DFT results

crystal  symmetry  system  functional  lattice parameter a [angstrom]  unit-cell parameter c [angstrom]  theoretical density [g cm⁻³]  mean nearest-neighbour distance [angstrom]  shortest bond length from B to its first coordination sphere [angstrom]  d_max from B to its first coordination shell [angstrom]  measured
α-WB  I41/amd  -1.5% uniaxial strain along [001]  DFT-r2SCAN  3.146  16.65  15.69  2.108  1.891  1.891  unstrained WB (α, tetragonal, I41/amd): density = 16 g/cm³ (theoretical density); unstrained WB (α-MoB type, tetragonal, I41/amd): a = 3.115, c = 16.92 Å